r2SCAN gives a neutral Pt-on-Al antisite defect in W2PtCuAl8 in P4/mmm (24 atoms per supercell) a mean density of states in a window of roughly ±0.4 eV centred on E_F of 0.316 states/eV per atom. MS2 predicts that Sn substituting for Ge in WGeSi in I4mm (1 in 9) has a mean density of states in a window of roughly ±0.4 eV centred on E_F of 0.204 states/eV per atom. PBEsol gives TaNb3Co8 in R3m a mean density of states in a window of roughly ±0.4 eV centred on E_F of 1.483 states/eV per atom. vdW-DF-C09 predicts that Sn3Ge8C in Pm has a mean density of states in a window of roughly ±0.4 eV centred on E_F of 0.136 states/eV per atom.